DFT results

GaAlAsN (space group P3m1) / r²SCAN / density of states within about 0.2 eV of the Fermi level 0.065 states/eV per atom
tetragonal LaVO4 / PET-OMAD-S (machine-learned potential) / mean lattice thermal conductivity at 300 K 3.387 W/(m K) / lattice thermal conductivity across the c axis at 300 K 2.437 W/(m K) / lattice thermal conductivity along the c axis at 300 K 5.288 W/(m K) / mean lattice thermal conductivity at 300 K with a single isotope of each element 3.392 W/(m K)
Ni4TiGe3 (space group Im-3m) / PET-OMat-S (machine-learned potential) (remark: without LO-TO splitting) / highest zone-center phonon frequency 242 cm⁻¹
Mg4ZnS5 (space group I4/m) / HSE / volume 17.2 Å³ per atom
BaYCa2Pt (space group P4/mmm) / GGA-PBEsol / elastic constant C44 15.06 GPa / Drude plasma energy (mean over directions) 2.370 eV / Drude plasma energy (in the basal plane) 2.201 eV / Drude plasma energy (along c) 2.677 eV / resistivity times mean free path, ρλ (mean over directions) 27.95 10⁻¹⁶ Ω m² / resistivity times mean free path, ρλ (in the basal plane) 32.56 10⁻¹⁶ Ω m²
KYO2 (space group P63/mmc) / HSE06+BSE / binding energy of the lowest direct exciton 0.844 eV / energy of the lowest bright exciton 5.122 eV / refractive index at 589 nm with excitons 1.926
La2LuScO6 (space group P-6m2) / GGA-PBEsol / static dielectric constant 18.0
C11b MoGe2, uniaxial strain ε = -2.4% along [100] / PET-MAD-S 1.6 (machine-learned potential) / energy relative to the unstrained cell 7.327 meV/atom / uniaxial stress, positive in tension -6.578 GPa